| Compound | Space group | System | Theory | Remark | Result |
|---|---|---|---|---|---|
| CrP | I41md | (100) surface, 9.0 Å film | DFT (r2SCAN) | - | net spin moment 0.7 Bohr magnetons per atom |
| LaCr2Si2C | P4/mmm | Sb substituting for Cr, 1 in 8 | DFT (r2SCAN) | doubtful: it includes the strain energy of another functional's geometry | substitutional energy 3.2 eV |
| In4Au4CuCo3 | No. 10 | - | DFT (r2SCAN) | - | mass density 10.82 g/cm3; average nearest-neighbour interatomic distance 2.639 Å; lattice parameter along the a axis 5.507 Å; b 6.809 Å; lattice parameter c 6.092 Å; β (conventional cell) 91.48 deg |
| Ag2SnSe2Te | Cmc21 | (010) surface, 11.3 Å film | hybrid DFT (HSE06) | - | VBM depth below vacuum 5.8 eV |
| SnHfSi2O8 | No. 65 | neutral H_i, 48-atom cell, μi = μi(pure element) | DFT (r2SCAN) | doubtful: it includes the strain energy of another functional's geometry | ΔEf 2.5 eV |
| NiAuSnSb | P3m1 | (11-20) surface, 8.2 Å film | DFT (LDA) | doubtful: it includes the strain energy of another functional's geometry | specific surface energy 1.2 J/m^2 |
| Fe2BaB2O7 | No. 155 | Mn_Fe, 1 out of 6 | DFT (r2SCAN) | not the ground state | net spin magnetization integrated over the cell 29 μ_B; maximum atom-resolved spin moment 4.083 μ_B |
| BeTi | Pm-3m | neutral Ti vacancy, 64-atom cell | hybrid DFT (HSE06) | - | theoretical HOMO-LUMO energy gap ΔEHL 0.000 eV |
| CuSr2 | No. 62 | (010) facet, slab thickness = 8.6 Å | rev-vdW-DF2 | - | electronic DOS in a window of about ±0.2 eV centered on the Fermi energy 0.852 states/eV per atom |
| Zn3Ta | No. 194 | Nb_Ta (site 2 of 2), 1 out of 12 | r2SCAN+rVV10 | - | electronic DOS in a window of about ±0.4 eV centered on the Fermi energy 0.307 states/eV per atom |
| Ni4ScMg | No. 216 | neutral Va_Ni, 24-atom cell, μi = μi(pure element) | SevenNet-0 (machine-learned potential) | - | ΔEf 1.4 eV |
| La2Y4Sn3O2 | I4/mmm | - | MS1 | doubtful: it includes the strain energy of another functional's geometry | formation energy from the elements -1.7 eV/atom |
| AlCo6Mo | No. 187 | - | DFT (PBEsol) | - | electronic DOS in a window of about ±0.4 eV centered on the Fermi energy 1.237 states/eV per atom; spin polarization around the Fermi energy -33.77 %; maximum atom-resolved spin moment 1.001 μ_B |
| TaSiP | - | (100) thin film, ca. 8 Å thick, in the ordered crystal's own setting, outermost Ta sites occupied by V | PBEsol+DMFT | - | maximum PM-phase persistent d-shell moment 0.595 μ_B; largest instantaneous d-shell moment m_inst 1.982 μ_B; quasiparticle mass enhancement 1/Z 1.383 |
| BiPd4P | No. 8 | - | DFT (r2SCAN) | - | average distance from P to its 6 nearest neighbors 2.399 Å; average distance from Bi to its 6 nearest neighbors 2.821 Å |
| Pd9Zr2Ge | No. 123 | - | HISS | - | electronic DOS in a window of about ±0.4 eV centered on the Fermi energy 0.164 states/eV per atom |
| NbKRb2O4 | No. 121 | Ca_K, 1 out of 4 | DFT (r2SCAN) | - | lattice parameter along the a axis 5.507 Å; lattice parameter c 12.09 Å; change in cell volume per atom -2.347 % |
| Ru3Sr2BaO9 | No. 160 | - | DFT (PBEsol) | - | volume per atom 13 A^3/atom |
| RuRh2Ga3 | P4/mmm | (110) surface, 8.5 Å film | r2SCAN+D3(BJ) | - | specific surface energy 2.1 J/m^2 |
| RhMo | No. 123 | (110) facet, slab thickness = 11.5 Å | DFT (LDA) | doubtful: it includes the strain energy of another functional's geometry | specific surface energy 3.3 J/m^2 |
| Sn2RuLa5 | No. 55 | (010) facet, slab thickness = 6.2 Å | DFT (PBEsol) | - | work function Φ 2.9 eV |
| PtPS | P213 | (001) surface, 8.7 Å film | DFT (PBEsol) | - | specific surface energy 0.5 J/m^2 |
| Sn8C4AsPSe2 | No. 44 | - | HSE12 | - | electronic DOS in a window of about ±0.4 eV centered on the Fermi energy 0.174 states/eV per atom |
| ordered Hg0.5Zn0.5C2N2Se2 | No. 1 | neutral Se_i, 28-atom cell, μi = μi(pure element) | DFT (r2SCAN) | - | ΔEf 1.1 eV |